r2SCAN+rVV10 run on monoclinic Cs2RbK3H6 (C2/m) finished: mean Bader effective charge QB of Cs = 0.74 e, mean Bader effective charge QB of Rb = 0.77 e, mean Bader effective charge QB of K = 0.79 e, mean Bader effective charge QB of H = -0.77 e
r²SCAN run on LaAs3 (C2/m) finished: mean Bader effective charge QB of La = 1.61 e, mean Bader effective charge QB of As = -0.54 e
r2SCAN+U run on triclinic Zn2Mn(PO4)2 (P-1) finished: mean Bader effective charge QB of Zn = 1.43 e, mean Bader effective charge QB of Mn = 1.59 e, mean Bader effective charge QB of P = 3.87 e, mean Bader effective charge QB of O = -1.52 e
r²SCAN run on LaMgAg2 (P63/mmc) finished: mean Bader effective charge QB of La = 1.41 e, mean Bader effective charge QB of Mg = 1.32 e, mean Bader effective charge QB of Ag = -1.37 e
r²SCAN run on hexagonal YbIr6Si4 (P-6m2) finished: mean Bader effective charge QB of Yb = 1.58 e, mean Bader effective charge QB of Ir = -1.08 e, mean Bader effective charge QB of Si = 1.23 e
r²SCAN run on rhombohedral LaMgAu4In2 (R-3m) finished: mean Bader effective charge QB of La = 1.68 e, mean Bader effective charge QB of Mg = 1.63 e, mean Bader effective charge QB of Au = -1.09 e, mean Bader effective charge QB of In = 0.53 e
r2SCAN+rVV10 run on triclinic RbSe3S (P-1) finished: mean Bader effective charge QB of Rb = 0.82 e, mean Bader effective charge QB of Se = -0.13 e, mean Bader effective charge QB of S = -0.43 e
r²SCAN run on Fe15Ge (Cmmm) finished: mean Bader effective charge QB of Fe = 0.03 e, mean Bader effective charge QB of Ge = -0.45 e